DFT results

According to MACE-MPA-0 (machine-learned potential), Nb₂Mo₄Co₃Ru₃ (No. 25) (periodic 1/1 multilayer) has a bulk modulus of 230 GPa.
According to PET-OMat-S (machine-learned potential), Ti₂AlInN (No. 13) (periodic 2/2 multilayer) has a bulk modulus of 104 GPa.
At the PET-OMat-S (machine-learned potential) level, TiRhCu₂Ni₂ (No. 44) (periodic 1/1 multilayer) shows a bulk modulus of 185 GPa.
According to MACE-MPA-0 (machine-learned potential), WIrCo₂ (No. 38) has a bulk modulus of 307 GPa.
At the EAM (force field) level, Mo₂Ag₂CuAl₃ (No. 99) shows a bulk modulus of 96 GPa.
At the optPBE-vdW level, AgGaSeS (No. 25) (periodic 1/1 multilayer) shows a bulk modulus of 54 GPa.
According to PET-OMat-S (machine-learned potential), BeMgCdSSe₂ (No. 31) (periodic 2/2 multilayer) has a bulk modulus of 56 GPa.
At the DFT-PBEsol level, ZrTaSiGe₃ (No. 25) (periodic 1/1 multilayer) shows a bulk modulus of 142 GPa.
According to SevenNet-l3i5 (machine-learned potential), MoWB4 (R3m) (1 + 1 superlattice) has a bulk modulus of 332 GPa.
At the HISS level, BaCo₃Pb₂ (No. 191) (remark: doubtful: the cell isn't fully relaxed) shows a bulk modulus of 54 GPa.
At the PET-OMat-S (machine-learned potential) level, Ni4In3Sn3 (P2/c) (2 + 2 superlattice) shows a bulk modulus of 89 GPa.
At the PET-MAD-S 1.6 (machine-learned potential) level, AlGaSe3 (Pmm2) (1 + 1 superlattice) shows a bulk modulus of 33 GPa.
According to Stillinger-Weber (force field), zinc-blende ZnSe (F-43m) has a bulk modulus of 63 GPa. Experimentally, it has a bulk modulus of 59.5 GPa.
At the PET-MAD-S 1.6 (machine-learned potential) level, MoPt2-type VPt₂ (No. 71) shows a bulk modulus of 219 GPa.
At the EAM (force field) level, Ti₆NiPt (No. 210) (periodic 2/2 multilayer) shows a bulk modulus of 119 GPa.
According to SevenNet-l3i5 (machine-learned potential), LaYTa₂O₈ (No. 8) (periodic 1/1 multilayer) has a bulk modulus of 109 GPa.
At the DFT-PBEsol level, CuCNSe (No. 160) shows a bulk modulus of 48 GPa.
According to MACE-MPA-0 (machine-learned potential), Sc₃TiNiPt (No. 51) (periodic 2/2 multilayer) has a bulk modulus of 97 GPa.
According to WC, Hg₃ZnSeSTe₂ (No. 156) (periodic 1/1 multilayer) has a bulk modulus of 49 GPa.
At the EAM (force field) level, AlAg (P-6m2) (1 + 1 superlattice) (remark: doubtful: it relaxed to a cell whose proportions differ from the given one's by over 8%) shows a bulk modulus of 108 GPa.
According to DFT-PBEsol, Mn₁₀FeCo (No. 65) (periodic 1/1 multilayer) (remark: doubtful) has a bulk modulus of 206 GPa.
At the DFT-r2SCAN level, NiPtAl₄ (No. 123) (periodic 1/1 multilayer) shows a bulk modulus of 131 GPa.
At the PET-OMat-S (machine-learned potential) level, Sr₆SeTeS₄ (No. 5) shows a bulk modulus of 43 GPa.
According to SevenNet-0 (machine-learned potential), V₃Cr₃Au₂ (No. 155) (periodic 1/1 multilayer) has a bulk modulus of 183 GPa.